First-principles data

Formula; Symmetry; Method; Mean atomic volume [Å^3/atom]
HfTiSiGe; Pmmm; DFT (PBE); 17